Calculated properties

DFT (PBEsol) predicts that ScGaN₂ [C2/m, monoclinic] has a density ρ of 5.687 g/cm³, a mean nearest-neighbor separation of 2.142 Å, a unit-cell parameter a of 15.98 Å, a b of 3.086 Å, a c lattice constant of 5.348 Å and a conventional unit cell angle β of 108.6 deg.
rev-vdW-DF2 gives ScB5P6 [Amm2] a density ρ of 2.428 g/cm³, a mean nearest-neighbor separation of 1.908 Å, a unit-cell parameter a of 6.472 Å, a b of 3.265 Å, a c lattice constant of 18.44 Å and an average Sc-site bond length (3 nearest neighbors) of 2.334 Å.
DFT (PBE) predicts that Sc₂YAlO₆ [R3, rhombohedral] has a density ρ of 4.357 g/cm³, a mean nearest-neighbor separation of 2.007 Å, a unit-cell parameter a of 5.362 Å, a c lattice constant of 13.86 Å and an average Y-site bond length (6 nearest neighbors) of 2.308 Å.
DFT (PBEsol) gives K₂PdF₄ (potassium tetrafluoropalladate(II)) [P4/mmm, tetragonal] a density ρ of 3.420 g/cm³, a mean nearest-neighbor separation of 2.189 Å, a unit-cell parameter a of 6.055 Å, a c lattice constant of 3.451 Å and a mean first-shell distance ⟨R⟩ for the F site of 1.962 Å.
DFT (PBE) predicts that GaAl₂NAs₂ [P3m1, trigonal] has a density ρ of 4.187 g/cm³, a mean nearest-neighbor separation of 2.221 Å, a unit-cell parameter a of 3.747 Å, a c lattice constant of 9.379 Å and an average N-site bond length (4 nearest neighbors) of 2.154 Å.
DFT (PBEsol) gives TiSiO₄ (titanium orthosilicate) [C2, monoclinic] a density ρ of 2.070 g/cm³, a mean nearest-neighbor separation of 1.694 Å, a unit-cell parameter a of 9.169 Å, a b of 5.295 Å, a c lattice constant of 9.250 Å and a conventional unit cell angle β of 90.47 deg.
rev-vdW-DF2 predicts that InAl₂BN₄ [P3m1, trigonal] has a density ρ of 3.514 g/cm³, a mean nearest-neighbor separation of 1.832 Å, a unit-cell parameter a of 3.059 Å, a c lattice constant of 13.74 Å and an average In-site bond length (3 nearest neighbors) of 2.017 Å.
DFT (PBEsol) predicts that Ba₂VCrO₆ [P4/mmm, tetragonal] has a density ρ of 6.579 g/cm³, a mean nearest-neighbor separation of 2.097 Å, a unit-cell parameter a of 3.918 Å, a c lattice constant of 7.786 Å and an average V-site bond length (6 nearest neighbors) of 1.939 Å.